| compound | symmetry | theory | result |
|---|---|---|---|
| AlCuGd | P6̄2m, no. 189 | r2SCAN | NN Cu–Al separation 2.63 Å; NN Gd–Cu separation 2.89 Å |
| C8H7N3 | P21/c | r²SCAN+rVV10 | NN H–N separation 1.04 Å; NN C–H separation 1.08 Å; NN C–N separation 1.34 Å; nearest-neighbour spacing d(N–N) 1.34 Å; nearest-neighbour spacing d(C–C) 1.38 Å |
| Sn₂In₈Mg | P4/mmm, no. 123 | r2SCAN | NN Mg–In separation 3.05 Å; nearest-neighbour spacing d(In–In) 3.11 Å; NN In–Sn separation 3.18 Å |
| Ba₄GeBr₄ | C2/m, no. 12 | r²SCAN+rVV10 | NN Ba–Ge separation 3.13 Å; NN Ba–Br separation 3.25 Å |
| ZrOSe | P213 | r2SCAN | NN Zr–O separation 2.12 Å; NN Zr–Se separation 2.67 Å |
| NiCaRb₂Cl₆ | R3̄m, no. 166 | r²SCAN+U+rVV10 | NN Ni–Cl separation 2.39 Å; NN Ca–Cl separation 2.64 Å; NN Rb–Cl separation 3.48 Å |
| Co₃Zn₂O₈ | P6₃mc, no. 186 | r²SCAN+U | NN Co–O separation 1.82 Å; NN Zn–O separation 1.91 Å |
| Sn₂Ga₃CuCa₃ | P6̄2m, no. 189 | r2SCAN | NN Cu–Ga separation 2.75 Å; NN Ga–Sn separation 2.91 Å; NN Ca–Cu separation 2.92 Å |
| AgKHF₆ | P1, no. 1 | r2SCAN | NN H–F separation 1.04 Å; NN Ag–F separation 1.90 Å; NN K–F separation 2.70 Å |
| Pt₂CoCs₂Se₄ | Fmmm, no. 69 | r²SCAN+rVV10 | NN Co–Se separation 2.36 Å; NN Pt–Se separation 2.47 Å; NN Cs–Se separation 3.62 Å |
| AgLiK₂Cl₄ | Imma, no. 74 | r²SCAN+rVV10 | NN Li–Cl separation 2.69 Å; NN Ag–Cl separation 2.78 Å; NN K–Cl separation 3.00 Å |
| ordered Hf₀.₅Ti₁.₅N | Amm2, no. 38 | r2SCAN | NN Ti–N separation 2.08 Å; NN Hf–N separation 2.19 Å |
| HgLu₃N | Pm3̄m, no. 221 | r2SCAN | NN Lu–N separation 2.32 Å; NN Lu–Hg separation 3.28 Å |
| PaSBr₃ | C2/m, no. 12 | r²SCAN+rVV10 | NN Pa–S separation 2.54 Å; NN Pa–Br separation 2.68 Å |
| ordered Mg₀.₂₅Zn₀.₇₅ | P6₃/mmc, no. 194 | r2SCAN | nearest-neighbour spacing d(Zn–Zn) 2.58 Å; NN Mg–Zn separation 2.73 Å |
| FeF₂·2H₂O | C2/m, no. 12 | r²SCAN+U+rVV10 | NN O–H separation 0.98 Å; NN H–F separation 1.72 Å; NN Fe–F separation 2.06 Å |
| CrTl₃Rb₃Br₈ | C2/m, no. 12 | r²SCAN+U+rVV10 | NN Cr–Br separation 2.60 Å; NN Tl–Br separation 3.28 Å; NN Rb–Br separation 3.34 Å |
| NiGdBr | P3̄m1, no. 164 | r²SCAN+rVV10 | nearest-neighbour spacing d(Ni–Ni) 2.28 Å; NN Gd–Ni separation 2.91 Å; NN Gd–Br separation 2.97 Å |
| IrZr₃C | Cmcm, no. 63 | r2SCAN | NN Zr–C separation 2.32 Å; NN Zr–Ir separation 2.74 Å |
| AgCs₅F₆ | C2/m, no. 12 | r2SCAN | NN Ag–F separation 2.19 Å; NN Cs–F separation 2.89 Å |
| Ca₂O₅S | C2/m, no. 12 | r2SCAN | NN S–O separation 1.47 Å; NN Ca–O separation 2.14 Å |
| RbBi2F8 | C2/m | r2SCAN | NN Bi–F separation 2.27 Å; NN Rb–F separation 2.93 Å |
| Ga₂VTa₈ | C2/m, no. 12 | r2SCAN | NN Ta–V separation 2.70 Å; NN Ta–Ga separation 2.72 Å; nearest-neighbour spacing d(Ta–Ta) 2.73 Å |
| Rh₄Cr | I4/m, no. 87 | r2SCAN | NN Cr–Rh separation 2.67 Å |
| GdCl₂F | C2/c, no. 15 | r2SCAN | NN Gd–F separation 2.20 Å; NN Gd–Cl separation 2.83 Å |
| Cs2PbCrCl6 | I4/m | r²SCAN+U+rVV10 | NN Cr–Cl separation 2.41 Å; NN Pb–Cl separation 2.83 Å; NN Cs–Cl separation 3.59 Å |
| SnCo₅Mg₂B₂ | P4/mbm, no. 127 | r2SCAN | NN Co–B separation 2.02 Å; NN Co–Sn separation 2.58 Å; NN Mg–B separation 2.58 Å |
| Ga₄RhY | Pmma, no. 51 | r2SCAN | NN Rh–Ga separation 2.36 Å; nearest-neighbour spacing d(Ga–Ga) 2.60 Å; NN Y–Rh separation 2.93 Å |
| Au₃CsSe₂ | P3̄m1, no. 164 | r²SCAN+rVV10 | NN Au–Se separation 2.45 Å; NN Cs–Se separation 3.74 Å |
| K2CoP4O12 | Cc | r²SCAN+U | NN P–O separation 1.47 Å; NN Co–O separation 2.05 Å; NN K–O separation 2.62 Å |
| Zn₅La₂Si₃ | P4mm, no. 99 | r2SCAN | nearest-neighbour spacing d(Si–Si) 2.37 Å; NN Zn–Si separation 2.44 Å; nearest-neighbour spacing d(Zn–Zn) 2.51 Å; NN La–Si separation 3.23 Å |
| Ga₃CoZr₄ | Pmm2, no. 25 | r2SCAN | nearest-neighbour spacing d(Ga–Ga) 2.52 Å; NN Co–Ga separation 2.55 Å; NN Zr–Co separation 2.64 Å; NN Zr–Ga separation 2.79 Å |